Calculated properties

Hacac* → acac* + H* on the Ru(10-15) surface, Hacac: acetylacetone (enol), acac: acetylacetonate; r2SCAN+rVV10//rev-vdW-DF2 (remark: not checked against measurements); energy change of the surface reaction, each species adsorbed on its own -0.66 eV